{"compound": "monoclinic hafnium tantalum niobium nitride (HfTa2Nb4N7)", "space_group": "Cm", "system": "+1% biaxial (001) strain at constant perpendicular cell length", "method": "PET-MAD-S 1.6 (machine-learned potential)", "energy relative to the unstrained cell [meV/atom]": 4.042, "mean in-plane stress, positive in tension [GPa]": 5.766}
{"compound": "hexagonal tungsten molybdenum nitride (WMo3N4)", "space_group": "P-6m2", "method": "r2SCAN", "density of states at the Fermi level [states/eV per atom]": 0.310}
{"compound": "orthorhombic niobium tungsten titanium oxide (NbWTi2O8)", "space_group": "Imm2", "method": "r2SCAN", "remark": "doubtful: it includes the strain energy of another functional's geometry", "formation energy [eV/atom]": -2.79}
{"compound": "CaWO4", "space_group": "I41/a", "system": "-2% biaxial strain in the (001) plane", "method": "PBE", "mean electron effective mass [m_e]": 3.22}
{"compound": "tetragonal scandium yttrium nitride (ScYN2)", "space_group": "P4/mmm", "method": "PBEsol", "elastic constant C44 [GPa]": 141.2}
{"compound": "hexagonal Sm-Fe-Ni compound Sm4Fe5Ni3", "space_group": "P63/mmc", "method": "PBE", "lattice constant a [Å]": 5.243, "lattice constant c [Å]": 16.59}
{"compound": "tetragonal Cd2STe", "space_group": "P-4m2", "system": "(110) in-plane biaxial strain of +1%", "method": "Stillinger-Weber (force field)", "lowest optical phonon at the zone centre (negative if imaginary) [cm⁻¹]": 100.5}
{"compound": "monoclinic magnesium tin oxide (MgSn5O6)", "space_group": "Pm", "system": "external pressure of 2.5 GPa", "method": "PBE+D3(BJ)", "calculated smallest direct gap [eV]": 1.007}
{"compound": "tetragonal W2NbGe3Si3", "space_group": "I4mm", "system": "(100) in-plane biaxial strain of -1%", "method": "r2SCAN+rVV10", "density of states within about 0.2 eV of the Fermi level [states/eV per atom]": 0.230}
{"compound": "trigonal gallium aluminum nitride (Ga5AlN6)", "space_group": "P3m1", "method": "PBE", "volume [Å³/atom]": 11.6}
{"compound": "trigonal InBNP", "space_group": "P3m1", "method": "rev-vdW-DF2", "density [g/cm³]": 4.764, "mean distance to the nearest neighbour [Å]": 2.123, "lattice constant a [Å]": 2.692, "lattice constant c [Å]": 9.474, "mean distance from the In site to its 9 nearest neighbours [Å]": 2.799}
{"compound": "CoPt2Si6", "space_group": "P-3m1", "method": "RPBE", "remark": "doubtful: it includes the strain energy of another functional's geometry", "formation energy [eV/atom]": -0.37}
{"compound": "cubic CaSiO3", "space_group": "Pm-3m", "system": "lattice parameters set to PbSiO3 values", "method": "PBE", "bulk modulus [GPa]": 126, "measured": "unstrained CaSiO3 (cubic perovskite, Pm-3m): bulk modulus 236 GPa (300 K, isothermal, third-order Birch-Murnaghan fit, P-V equation of state)"}
{"compound": "trigonal magnesium zinc oxide (MgZnO2)", "space_group": "P3m1", "system": "(11-20) in-plane biaxial strain of +2%", "method": "PBEsol", "lattice constant a [Å]": 3.300, "lattice constant c [Å]": 5.233, "density [g/cm³]": 4.178, "mean distance to the nearest neighbour [Å]": 1.984, "shortest distance from O to its first shell of neighbours [Å]": 1.974, "longest distance from O to its first shell of neighbours [Å]": 2.005}
{"compound": "Sn2GeSiO8", "space_group": "Cmm2", "method": "r2SCAN", "bulk modulus [GPa]": 235}
{"compound": "orthorhombic zirconium iron hydride (ZrFeH2)", "space_group": "Cmmm", "system": "lattice parameters set to TiFeH2 values", "method": "PBEsol", "density of states within about 0.4 eV of the Fermi level [states/eV per atom]": 0.533, "largest spin moment on one atom [μB]": 0.696}
{"compound": "rhombohedral Er-Gd-Zn compound ErGd2Zn9", "space_group": "R-3m", "method": "PBE+U", "lattice constant a [Å]": 5.454, "lattice constant c [Å]": 25.88}
{"compound": "monoclinic lead zirconium niobium oxide (Pb3ZrNb2O9)", "space_group": "Pm", "method": "SevenNet-l3i5 (machine-learned potential)", "formation energy [eV/atom]": -2.08}
{"compound": "Ti2Pd3", "space_group": "Cmcm", "method": "rVV10", "calculated band gap [eV]": 0.00}
{"compound": "trigonal Al3PAs2", "space_group": "P3m1", "method": "HSE06", "calculated band gap [eV]": 2.10}
{"compound": "HfGeSi2O8", "space_group": "C2", "method": "SevenNet-l3i5+D3(BJ) (machine-learned potential)", "shear modulus (Hill average) [GPa]": 19.01, "Young's modulus (Hill average) [GPa]": 36.55, "Poisson's ratio (Hill average)": -0.039, "longitudinal speed of sound in a polycrystal [km/s]": 3.109, "transverse speed of sound in a polycrystal [km/s]": 2.239, "elastic Debye temperature [K]": 286.7}
{"compound": "GaTaAs2I2", "space_group": "Pm", "system": "at 1 GPa", "method": "LDA", "volume [Å³/atom]": 24.1}
{"compound": "orthorhombic scandium zirconium silicide (ScZr3Si4)", "space_group": "Imm2", "system": "(001) in-plane biaxial strain of +1%", "method": "PBE", "volume [Å³/atom]": 18.0}
{"compound": "RhPd", "space_group": "P4/mmm", "system": "-2.4% uniaxial strain along [110]", "method": "SCAN", "volume [Å³/atom]": 14.0}
{"compound": "orthorhombic Si7C", "space_group": "Amm2", "system": "(001) in-plane biaxial strain of -3.6%", "method": "GFN1-xTB (tight binding)", "density of states within about 0.2 eV of the Fermi level [states/eV per atom]": 0.155, "energy relative to the unstrained cell [meV/atom]": 23.39, "mean in-plane stress, positive in tension [GPa]": -5.589}
{"compound": "rhombohedral In4PAsSb2", "space_group": "R3m", "method": "PBE", "volume [Å³/atom]": 32.7}
{"compound": "TlReS4", "space_group": "I41/amd", "system": "at 1 GPa", "method": "revTPSS", "volume [Å³/atom]": 28.6}
{"compound": "In3GaP3Sb", "space_group": "Pmm2", "method": "MACE-MPA-0 (machine-learned potential)", "volume [Å³/atom]": 27.2}
{"compound": "cubic manganese nitride (Mn4N)", "space_group": "P-43m", "method": "PET-OMat-S (machine-learned potential)", "remark": "without LO-TO splitting", "highest zone-center phonon frequency [cm-1]": 590}
{"compound": "ZrTiSi4", "space_group": "F222", "system": "+2.4% biaxial strain in the (001) plane", "method": "LDA", "density of states within about 0.2 eV of the Fermi level [states/eV per atom]": 0.355, "mean in-plane stress, positive in tension [GPa]": 6.923}
{"compound": "rhombohedral scandium gallium oxide (ScGaO3)", "space_group": "R3c", "system": "external pressure of 10 GPa", "method": "GLLB-SC", "calculated smallest direct gap [eV]": 6.744}
{"compound": "TiO2", "space_group": "Pnma", "system": "+0.75% shear strain between [100] and [001]", "method": "PBE", "energy relative to the unstrained cell [meV/atom]": 0.047, "shear stress [GPa]": 0.178}